Calculated properties

| compound | case | theory | remark | result |
|---|---|---|---|---|
| coherent, periodic (111) multilayer of perovskite-phase CaTiO3 and CaZrO3 | alternating 1 and 1 cation planes, zero stress | HSE06 on r2SCAN+rVV10 geometries | not checked against measurements | E_form from 0.5 perovskite-type CaTiO3 and 0.5 perovskite-type CaZrO3 60.3 meV per formula unit |
| structurally distorted (100)-oriented cubic TaN with a bare surface | surface Ta atom (bonded to H and 4 N, and to Si of the adsorbate; 0.5 Å below the adsorbate-free surface's top heavy atom; one of 2 alike) beside reacted SiH3 (split into SiH (on N and Ta) and 2 × H (on Ta)), 0.65 nm⁻² coverage | PBEsol ΔSCF on r2SCAN+rVV10 geometries | its lab check passed, but had no case like this; the thin slab distorts; the surface is metastable, as it has a lower form; the slab is probably too thin, so it may be 0.4 eV off; its calibration, in a metal, may not carry over; other products may be lower | Ta 4f7/2 core-level binding energy (CLBE, Fermi-level reference, aligned to one measured peak) 22.91 eV |
| MoOCl3 on Mo(110) with 14.3 preadsorbed Zn atoms per nm² | cell cross-section 1.12 nm^2 | rev-vdW-DF2 | - | q_ads (Bader) -0.87 e; adsorbate-induced work function change 0.50 eV; highest harmonic vibrational frequency of the adsorbate 986 1/cm |
| aqueous-phase oxidation of Ge(OH)F2-SiH3 (a cluster representing SiGe) at the Ge-Si bond by the HO2⁻ ion | 3 additional explicit water molecules, 1 M etchant, stepwise oxidation, alternative to the lowest pathway found | ωB97M-V/SMD//B3LYP-D4 | this method missed its lab check; rough, as a constrained structure stands in for a saddle; ωB97M-V's barriers for Ge and SiGe are far above those from measured etch rates | Gibbs free energy barrier at 25 °C (largest rise from the reactants or any preceding minimum) 90.8 kJ/mol |